When the reaction HCHO* → HCO* + H* on Ru(0001) precovered with 0.6 cymene per nm² (1.59 nm² cell, cymene: p-cymene) is calculated with rev-vdW-DF2 (remark: this method missed its lab check on clean surfaces' barriers; any barrier to entering the layer is left out), the apparent activation energy relative to the gas-phase reactant is -1.33 eV. When interstitial Cr in B-Nb2O5 [C2/c] is calculated with DD-RSH-CAM (remark: a lower state may be missing; less sure for a partly filled d or f shell; this method missed its lab check), the transition level ε(0/1+) measured from the VBM is 4.61 eV and the transition level ε(0/1+) measured down from the CBM is 0.21 eV. We ran RPBE//r2SCAN+rVV10 on the etch step (*O)3Si(CH3) + HF(g) + H2O(g) → (*O)2SiF(CH3) + *OH + H2O(g) (HF breaking the Si-O back bond, with H2O as the proton's relay) on α-SiO$_2$ (cristobalite) (101) with 4.9 surface Si-CH$_3$ moieties per nm² (A$_{cell}$ = 1.63 nm²) (remark: not checked against measurements) and found that its coadsorption energy E$_{coads}$ of both reactant molecules (negative = bound) is -0.18 eV, its reaction energy from separated reactants to separated products is 1.20 eV, its overall reaction energy at the best site identified (reactants and products both separated) is -0.05 eV and its energy of the adsorbed products relative to the separated reactants is 1.35 eV. We ran LAK on r2SCAN geometries on InGaZnO$_4$:Sb (R3m) at a doping concentration of 7.7×10²⁰ cm⁻³ (6.25% of Ga replaced) (Ga/Zn layer-ordered crystal, charge-neutral dopants repeated periodically, cell at the pristine-host r2SCAN lattice, dopant site 3m, spin-orbit omitted) (remark: not checked against measurements; another form is close in energy, and other methods may prefer it) and found that its folding-corrected conduction band slope dE/dk relative to the undoped band's, at the energy one electron per dopant would fill up to is 0.90, its Bloch spectral weight of the unfolded CB where E$_F$ would lie if each dopant donated one electron is 77 %, its Sb-projected weight of the conduction band at the E$_F$ expected for one electron per dopant is 4.0 % and its fraction of the conduction band on the replaced host atom prior to doping, at the filling level for one electron per dopant is 1.0 %. We ran r2SCAN ΔSCF on an O atom (neighbours Zn at 2.09 Å (which has 4 O), In at 2.19 Å (5 O), In at 2.25 Å (5 O), In at 2.31 Å (4 O); 2.42 Å from the defect) at an O vacancy holding one H (charge -1; as H on metal; the missing O was bonded to 2 In and 2 Zn; nearest metals Zn at 1.8 Å, Zn at 1.9 Å, In at 2.1 Å, In at 2.6 Å and Zn at 3.7 Å) in In-Ga-Zn oxide (amorphous, 3:1:1 metal atomic ratio) (remark: not checked against measurements; a learned potential made the glass; it may ionize in a larger cell; metals trap two of the electrons, and in HSE06 such forms are almost never as stable as charge +1; without the cell's charged background, about 0.2 eV higher per unit of positive charge) and found that its core-electron binding energy shift ΔCEBE of O 1s from the O mean in the defect-free film is -0.38 eV. When an O vacancy in amorphous In2O3 (in cells of 150 atoms) (average over sites) is calculated with DD-PBE0 (remark: a learned potential made the glass; not checked against measurements), the E$_m$,min for one vacancy hop, q = +2 is 0.59 eV. When an ordered monolayer of the silanetriol C11H26O4Si (O-H* + R-Si(OH)3 → O-Si(OH)2R* + H2O, R = 11-hydroxyundecyl) on 4H-SiC(0001), with one OH on each top Si atom is calculated with rev-vdW-DF2 (remark: this kind of calculation missed its lab check; on the hexagonally stacked one of this polytype's two terraces; the silanes aren't cross-linked), the SAM packing density with the lowest energy per adsorbate (3.49 vs 4.07 vs 4.88) is 4.07 molecules/nm². When a C–Si defect pair (C$_\text{i}$–Si$_\text{C}$) in cubic diamond (C) (charge +1, C1 but nearly Cs symmetry, local vibrational mode: the 3rd highest of 3, mostly of atoms other than the defect's C) is calculated with RPBE at r2SCAN's lattice, the harmonic wavenumber is 1448 cm-1. When the bond-breaking step CH$_3$CH$_2$OH* → CH$_3$CH$_2$O* + hydrogen adatom on molybdenum (110) with a preadsorbed CO density of 10.7 nm⁻² (slab cell with a surface area of 1.12 nm²) is calculated with harmonic transition-state theory on rev-vdW-DF2 (remark: this method missed its lab check on clean surfaces' barriers; any barrier to entering the layer is left out), the log10 of the reactive uptake coefficient at 300 °C, excluding site blocking by the layer is -3.9. We ran HSE06 on r2SCAN geometries on an O atom (bonded to 3 In and 1 Ga at 1.97 to 2.40 Å) in amorphous In-Ga oxide (In:Ga = 1:1) (defect-free, quenched sample 8) (remark: such values missed their lab check; a learned potential made the glass) and found that its ¹⁷O quadrupole coupling constant (C_Q) is 4.52 MHz. We ran DD-RSH-CAM on Ru on In's site in InAlP2 [P-4m2] and found that its spectral width of the emission at T = 300 K (h⁺ capture, initial q = -1) is 0.26 eV. When an isolated Mg adatom at the B-type step (triangular microfacet) on Rh(111) is calculated with transition-state theory on RPBE with PBEsol's prefactor (remark: the same calculation in r2SCAN+rVV10 missed its lab check on barriers), the periphery-diffusion hopping rate per path along the foot of the step at 25 °C is 1.8e+08 s⁻¹, the periphery-diffusion hopping rate per path along the foot of the step at 100 °C is 1.2e+09 s⁻¹, the periphery-diffusion hopping rate per path along the foot of the step at 250 °C is 1.1e+10 s⁻¹ and the periphery-diffusion hopping rate per path along the foot of the step at 400 °C is 3.7e+10 s⁻¹. We ran r2SCAN on Y$_2$O$_3$ [Ia$\bar{3}$] (C-type structure, uniaxial tensile stress along [110]) and found that its dilatation at 1% applied strain in tension is 0.4 %, its dilatation at 2.5% applied strain in tension is 1.0 %, its dilatation at 5% applied strain in tension is 1.9 %, its dilatation at 7.5% applied strain in tension is 2.7 %, its dilatation at 10% applied strain in tension is 3.6 % and its dilatation at 12.5% applied strain in tension is 4.3 %. We ran r2SCAN on an O atom (bonded to 1 In and 2 Ga at 1.82 to 2.11 Å) (the lower in coupling of 2 such) in amorphous In-Ga mixed oxide with a molar In-to-Ga ratio of 1:5 (no defects, quench #6) (remark: such values missed their lab check; a learned potential made the glass) and found that its ¹⁷O quadrupole coupling constant (C_Q) is 4.64 MHz and its quadrupolar asymmetry parameter η$_Q$ is 0.22. We ran r2SCAN on HSE06 geometries on Pd on the Ga site (Pd$_\text{Ga}$) in GaN (charge +1, spin 1, about C3v symmetry, nucleus: Pd with 4 N at 1.97 to 2.06 Å, part of the defect and with the most spin) (remark: transition-metal guests' couplings missed their lab check; the orbital term is left out, and may be large) and found that its Pd-105 anisotropic hf coupling b (A$_{parallel}$ = a$_{iso}$ + 2b) is 18.1 MHz. We ran LC-ωPBE on a dangling bond of Ge3≡Ge• type near the Ge(001)/GeO$_2$ interface (model 2) (0.2 Å into the Ge from interface 2, total charge 0, reaction: Ge• + H2 → Ge-H + H) (remark: one path at one site in one model; not checked against measurements) and found that its ΔE$_{rxn}$ (separated reactants → separated products) is 1.18 eV.